First-principles data

formula & symmetry & case & method & result \\
\hline
B$_{2}$CLaRh$_{2}$ & No. 139 & - & vdW-DF & electronic density of states near the Fermi level (within about 0.2 eV) 0.355 states/eV per atom \\
OsCuAl & P4/nmm & - & SCAN & electronic density of states near the Fermi level (within about 0.2 eV) 0.453 states/eV per atom \\
C$_{2}$NbTi & No. 187 & - & DFT-r2SCAN & electronic density of states near the Fermi level (within about 0.2 eV) 0.281 states/eV per atom; average Fermi velocity 6.082 10⁵ m/s; Drude plasma energy ħω_p averaged over directions 4.789 eV; in-plane Drude plasma frequency 3.634 eV; intraband plasma energy for polarisation parallel to the c axis 6.510 eV; (ρλ)_avg over directions 13.81 10⁻¹⁶ Ω m² \\
Mo2Mn3Si & R-3m & on the lattice of Nb2Mn3Si & r2SCAN+rVV10 & electronic density of states near the Fermi level (within about 0.2 eV) 0.852 states/eV per atom; spin polarization P close to the Fermi level 24.86 %; highest spin moment of any atom 2.170 μ_B \\
AgAuPdSn & No. 119 & - & DFT-r2SCAN & electronic density of states near the Fermi level (within about 0.2 eV) 0.342 states/eV per atom; average Fermi velocity 10.04 10⁵ m/s \\
C$_{2}$SiTa & No. 160 & - & SCAN+rVV10 & electronic density of states near the Fermi level (within about 0.2 eV) 0.362 states/eV per atom; average Fermi velocity 3.795 10⁵ m/s \\
CaNiGa6 & P4/mmm & - & optB86b-vdW & electronic density of states near the Fermi level (within about 0.2 eV) 0.286 states/eV per atom \\
Hf$_{2}$N$_{3}$Zr$_{2}$ & No. 139 & with the lattice vectors of Hf$_{2}$Nb$_{2}$N$_{3}$ & DFT-PBEsol & electronic density of states near the Fermi level (within about 0.2 eV) 0.472 states/eV per atom \\